Crystal; Symmetry; Theory; Result
Co5Pt2; C2/m, #12; DFT (r2SCAN); "number of 3d electrons per cobalt atom in filled states 7.7; occupied Co 3d band centre relative to EF -2.76 eV; number of 5d electrons per platinum atom in filled states 9.0; occupied Pt 5d band centre relative to EF -4.09 eV"
Y4Pt3Cu; Pmm2, #25; DFT (r2SCAN); "number of 4d electrons per yttrium atom in filled states 2.0; occupied Y 4d band centre relative to EF -2.51 eV; number of 5d electrons per platinum atom in filled states 9.0; occupied Pt 5d band centre relative to EF -3.49 eV; number of 3d electrons per copper atom in filled states 9.7; occupied Cu 3d band centre relative to EF -3.18 eV"
Ba4Bi3InO12; Im-3m, #229; DFT (r2SCAN); "number of 5p electrons per barium atom in filled states 5.9; occupied Ba 5p band centre relative to EF -12.65 eV; number of 6s electrons per bismuth atom in filled states 1.2; occupied Bi 6s band centre relative to EF -9.50 eV; number of 6p electrons per bismuth atom in filled states 1.1; occupied Bi 6p band centre relative to EF -5.55 eV"
Rb2InNpO6; Fm-3m, #225; DFT (r2SCAN); "number of 4p electrons per rubidium atom in filled states 5.9; Rb 4p-band center vs. VBM (occupied states) -8.42 eV; number of 5s electrons per indium atom in filled states 0.6; In 5s-band center vs. VBM (occupied states) -5.08 eV; number of 5p electrons per indium atom in filled states 0.7; In 5p-band center vs. VBM (occupied states) -3.22 eV"
Pd6ZnIn3; P2_1/m, #11; DFT (r2SCAN); "number of 4d electrons per palladium atom in filled states 9.4; occupied Pd 4d band centre relative to EF -3.04 eV; number of 3d electrons per zinc atom in filled states 10; occupied Zn 3d band centre relative to EF -7.38 eV; number of 5s electrons per indium atom in filled states 1.1; occupied In 5s band centre relative to EF -6.57 eV"
Zn2VO4; C2/m; r²SCAN+U; "number of 3d electrons per zinc atom in filled states 9.9; Zn 3d-band center vs. VBM (occupied states) -5.56 eV; number of 3d electrons per vanadium atom in filled states 2.9; V 3d-band center vs. VBM (occupied states) -3.27 eV; number of 2p electrons per oxygen atom in filled states 5.1; O 2p-band center vs. VBM (occupied states) -3.70 eV"
Ag2Au6Ga; Immm, #71; DFT (r2SCAN); "number of 4p electrons per gallium atom in filled states 2.4; occupied Ga 4p band centre relative to EF -4.43 eV"
Th2Zn17-type Sm2Fe15Al2; R-3m, #166; DFT (r2SCAN); "number of 5d electrons per samarium atom in filled states 2.5; occupied Sm 5d band centre relative to EF -2.16 eV; number of 3d electrons per iron atom in filled states 6.7; occupied Fe 3d band centre relative to EF -2.44 eV; number of 3p electrons per aluminum atom in filled states 2.6; occupied Al 3p band centre relative to EF -3.75 eV"
RaYCuFeO5; P4mm; r²SCAN+U; "number of 4d electrons per yttrium atom in filled states 1.2; Y 4d-band center vs. VBM (occupied states) -3.25 eV; number of 3d electrons per copper atom in filled states 9.2; Cu 3d-band center vs. VBM (occupied states) -3.77 eV; number of 3d electrons per iron atom in filled states 5.7; Fe 3d-band center vs. VBM (occupied states) -5.40 eV"
YbNi2Zn3; P6/mmm, #191; DFT (r2SCAN); "number of 5d electrons per ytterbium atom in filled states 2.5; occupied Yb 5d band centre relative to EF -3.31 eV; number of 4f electrons per ytterbium atom in filled states 13.7; occupied Yb 4f band centre relative to EF -0.32 eV; number of 3d electrons per nickel atom in filled states 9.0; occupied Ni 3d band centre relative to EF -1.72 eV"
Ag2BiF6; C2/m, #12; DFT (r2SCAN); "number of 2p electrons per fluorine atom in filled states 5.7; F 2p-band center vs. VBM (occupied states) -3.60 eV"
LaTaN2S; P4mm; DFT (r2SCAN); "number of 2p electrons per nitrogen atom in filled states 4.0; N 2p-band center vs. VBM (occupied states) -2.54 eV; number of 3p electrons per sulfur atom in filled states 4.7; S 3p-band center vs. VBM (occupied states) -2.85 eV"
Hf3Rh2PdGaAl2; Amm2, #38; DFT (r2SCAN); "number of 4s electrons per gallium atom in filled states 1.1; occupied Ga 4s band centre relative to EF -7.00 eV; number of 4p electrons per gallium atom in filled states 2.4; occupied Ga 4p band centre relative to EF -2.99 eV; number of 3p electrons per aluminum atom in filled states 2.3; occupied Al 3p band centre relative to EF -3.01 eV"
PdPtAuSn; I-4m2, #119; DFT (r2SCAN); "number of 5s electrons per tin atom in filled states 1.4; occupied Sn 5s band centre relative to EF -8.48 eV; number of 5p electrons per tin atom in filled states 2.7; occupied Sn 5p band centre relative to EF -4.68 eV"
C11H9F3N4O7S; P-1, #2; r²SCAN+rVV10; "number of 2p electrons per nitrogen atom in filled states 2.4; N 2p-band center vs. VBM (occupied states) -6.63 eV; number of 3p electrons per sulfur atom in filled states 1.4; S 3p-band center vs. VBM (occupied states) -5.74 eV; number of 2p electrons per fluorine atom in filled states 5.1; F 2p-band center vs. VBM (occupied states) -5.69 eV"
Cs2RbCdF6; Fm-3m, #225; DFT (r2SCAN); "number of 2p electrons per fluorine atom in filled states 5.7; occupied F 2p band centre relative to EF -1.66 eV"
Ni2Pt5Cu2; C2/m, #12; DFT (r2SCAN); "number of 3d electrons per nickel atom in filled states 8.7; occupied Ni 3d band centre relative to EF -2.06 eV; number of 5d electrons per platinum atom in filled states 9.0; occupied Pt 5d band centre relative to EF -3.50 eV; number of 3d electrons per copper atom in filled states 9.7; occupied Cu 3d band centre relative to EF -2.52 eV"
Ba9In4H; I4/m, #87; DFT (r2SCAN); "number of 1s electrons per hydrogen atom in filled states 1.6; occupied H 1s band centre relative to EF -3.97 eV"
Y6Ir5; Immm, #71; DFT (r2SCAN); "number of 4d electrons per yttrium atom in filled states 2.1; occupied Y 4d band centre relative to EF -2.56 eV; number of 5d electrons per iridium atom in filled states 8.1; occupied Ir 5d band centre relative to EF -2.51 eV"
AlPaTiO6; P-31c; DFT (r2SCAN); "number of 3p electrons per aluminum atom in filled states 0.6; Al 3p-band center vs. VBM (occupied states) -3.76 eV; number of 6d electrons per protactinium atom in filled states 1.5; Pa 6d-band center vs. VBM (occupied states) -3.33 eV; number of 5f electrons per protactinium atom in filled states 1.4; Pa 5f-band center vs. VBM (occupied states) -1.88 eV"
Ba3Zn2NpO9; P-3m1, #164; DFT (r2SCAN); "number of 5p electrons per barium atom in filled states 5.9; occupied Ba 5p band centre relative to EF -11.17 eV; number of 3d electrons per zinc atom in filled states 9.9; occupied Zn 3d band centre relative to EF -5.38 eV; number of 6d electrons per neptunium atom in filled states 1.9; occupied Np 6d band centre relative to EF -4.24 eV"
NiPt2Zn8; Immm, #71; DFT (r2SCAN); "number of 3d electrons per nickel atom in filled states 9.1; occupied Ni 3d band centre relative to EF -1.83 eV; number of 5d electrons per platinum atom in filled states 9.4; occupied Pt 5d band centre relative to EF -3.66 eV; number of 3d electrons per zinc atom in filled states 10; occupied Zn 3d band centre relative to EF -7.64 eV"
Tl2NpCl4F2; C2/m, #12; r²SCAN+rVV10; "number of 5f electrons per neptunium atom in filled states 3.8; Np 5f-band center vs. VBM (occupied states) -0.74 eV; number of 3p electrons per chlorine atom in filled states 5.3; Cl 3p-band center vs. VBM (occupied states) -2.39 eV; number of 2p electrons per fluorine atom in filled states 5.4; F 2p-band center vs. VBM (occupied states) -4.34 eV"
ZrZn11Al; C2/m; DFT (r2SCAN); "number of 4d electrons per zirconium atom in filled states 3.8; occupied Zr 4d band centre relative to EF -2.00 eV; number of 3d electrons per zinc atom in filled states 10; occupied Zn 3d band centre relative to EF -8.08 eV; number of 3p electrons per aluminum atom in filled states 3.6; occupied Al 3p band centre relative to EF -4.47 eV"
VFe14Ge; Cmmm, #65; DFT (r2SCAN); "number of 4p electrons per germanium atom in filled states 3.4; occupied Ge 4p band centre relative to EF -4.62 eV"
ScCo2As2; P4/nmm, #129; DFT (r2SCAN); "number of 3d electrons per scandium atom in filled states 1.9; occupied Sc 3d band centre relative to EF -2.29 eV; number of 3d electrons per cobalt atom in filled states 8.0; occupied Co 3d band centre relative to EF -1.96 eV; number of 4s electrons per arsenic atom in filled states 1.6; occupied As 4s band centre relative to EF -12.33 eV"
Ba2PdAg3Sn4; P-4m2, #115; DFT (r2SCAN); "number of 5s electrons per tin atom in filled states 1.6; occupied Sn 5s band centre relative to EF -7.23 eV; number of 5p electrons per tin atom in filled states 3.2; occupied Sn 5p band centre relative to EF -2.35 eV"
BaAu6Sb4; P-6, #174; DFT (r2SCAN); "number of 5p electrons per antimony atom in filled states 3.6; occupied Sb 5p band centre relative to EF -3.63 eV"
Ni12ZnGa3; P4/mmm, #123; DFT (r2SCAN); "number of 3d electrons per nickel atom in filled states 8.9; occupied Ni 3d band centre relative to EF -1.94 eV; number of 3d electrons per zinc atom in filled states 10; occupied Zn 3d band centre relative to EF -7.22 eV; number of 4s electrons per gallium atom in filled states 1.3; occupied Ga 4s band centre relative to EF -7.50 eV"
AcAlOsO6; P312, #149; DFT (r2SCAN); "number of 5d electrons per osmium atom in filled states 5.0; Os 5d-band center vs. VBM (occupied states) -5.22 eV; number of 2p electrons per oxygen atom in filled states 4.8; O 2p-band center vs. VBM (occupied states) -3.71 eV"
CuFe2(PO4)3; C2/c; r²SCAN+U; "number of 2p electrons per oxygen atom in filled states 5.1; occupied O 2p band centre relative to EF -2.99 eV"
ScCoAs; P-62m, #189; DFT (r2SCAN); "number of 4p electrons per arsenic atom in filled states 4.0; occupied As 4p band centre relative to EF -4.48 eV"